Computed values

## Al2GaB2P5 (space group Cm)
HSE06 results
V/N: 16.5 Å^3/atom

## PtCoY2B (space group P4/mmm, no. 123)
r²SCAN results
V/N: 18.4 Å^3/atom

## Ir2HfMg (space group Fm-3m, no. 225)
rev-vdW-DF2 results
V/N: 16.2 Å^3/atom

## MoSiC2 (space group R3m, no. 160)
PET-MAD-S 1.6 (machine-learned potential) results
V/N: 11.5 Å^3/atom

## ordered PbS0.8Se0.2 (space group I4/mmm, no. 139)
HSE06 results
V/N: 27.2 Å^3/atom

## Y2AsN (space group P4/mmm, no. 123), at 10 GPa
WC results
V/N: 17.9 Å^3/atom

## AlGa2Te3 (space group C2/m, no. 12), +2.4% uniaxial strain along [010]
r2SCAN+D3(BJ) results
V/N: 31.2 Å^3/atom

## Ga3InPSb3 (space group P3m1, no. 156), +1% uniaxial strain along [0001]
rVV10+SOC results
V/N: 29.8 Å^3/atom